Calculated properties

- orthorhombic CuNa2O2 [Immm, No. 71], (010) slab, 6.8 Å slab: DFT-r2SCAN (remark: doubtful: it includes the strain energy of another functional's geometry) surface energy 0.74 J/m²
- hexagonal close-packed La, (0001) slab, 15.2 Å slab: DFT-PBE surface energy 0.75 J/m²
- rhombohedral MgN2Zr [R-3m, No. 166], (11-20) slab, 8.0 Å slab: r²SCAN+rVV10 (remark: doubtful: it includes the strain energy of another functional's geometry) surface energy 3.00 J/m²
- rhombohedral C4Hf3Nb [R-3m, No. 166], (11-20) slab, 6.5 Å slab: DFT-r2SCAN (remark: doubtful: it includes the strain energy of another functional's geometry) surface energy 3.58 J/m²
- ZrNbCN [R3m], (11-20) surface, 6.4 Å film: DFT-PBEsol surface energy 3.06 J/m²
- tetragonal Al4CuTi [P4/nmm, No. 129], (100) slab, 8.0 Å slab: DFT-PBE surface energy 0.58 J/m²
- trigonal AlO3Y [P3m1, No. 156], (11-20) slab, 9.9 Å slab: DFT-PBE (remark: doubtful: it includes the strain energy of another functional's geometry) surface energy -0.34 J/m²
- FeB-type SiZr, (001) slab, 10.6 Å slab: r²SCAN+rVV10 (remark: doubtful: it includes the strain energy of another functional's geometry) surface energy 2.61 J/m²
- hexagonal Pb2W [P6222, No. 180], (0001) slab, 12.7 Å slab: optB86b-vdW (remark: doubtful: it includes the strain energy of another functional's geometry) surface energy 0.72 J/m²
- NiAg [P-6m2], (11-20) surface, 9.6 Å film: PET-OMat-S (machine-learned potential) surface energy 1.02 J/m²
- AlCu [R-3m], (10-11) surface, 7.2 Å film: DFT-r2SCAN (remark: doubtful: it includes the strain energy of another functional's geometry) surface energy 1.03 J/m²
- NiCuAl2 [Cm], (010) surface, 5.8 Å film: BLYP (remark: doubtful: it includes the strain energy of another functional's geometry) surface energy 1.27 J/m²
- L12 Fe3Pd [Pm-3m], (111) surface, 4.3 Å film: DFT-PBEsol (remark: doubtful: it includes the strain energy of another functional's geometry) surface energy 2.16 J/m²
- monoclinic Ag3BiIn2O6 [C2/m, No. 12], (010) slab, 15.3 Å slab: DFT-r2SCAN (remark: doubtful: it includes the strain energy of another functional's geometry) surface energy 0.92 J/m²
- orthorhombic C2HfZr [Pmmn, No. 59], (010) slab, 9.3 Å slab: DFT-PBE (remark: doubtful: it includes the strain energy of another functional's geometry) surface energy 1.68 J/m²
- half-Heusler AuSnY [F-43m, No. 216], (110) slab, 7.0 Å slab: DFT-r2SCAN surface energy 1.34 J/m²